gas-phase reaction W(nPr)F5 → WF5 + nPr by PBE0-D3(BJ) → d(W-C) to the leaving ligand in the reactant 2.103 angstrom, total WMBO to the leaving ligand 0.90, relaxed bond stiffness (inverse compliance) of the bond being cleaved 219 N/m, net Bader charge on the leaving group in the reactant -0.17 e, electronic dissociation energy with fragments kept at their geometries in the reactant 298 kJ mol⁻¹
the gas-phase reaction W(CO)5(SMe2) → W(CO)4(SMe2) + CO by PBE0-D3(BJ) → d(W-C) to the leaving ligand in the reactant 2.042 angstrom, total WMBO to the leaving ligand 0.84, relaxed bond stiffness (inverse compliance) of the bond being cleaved 242 N/m, net Bader charge on the leaving group in the reactant -0.29 e, electronic dissociation energy with fragments kept at their geometries in the reactant 218 kJ mol⁻¹